Calculated properties

* PdSn4/Ga2AsP(001) stack: r²SCAN interface energy 0.65 J/m²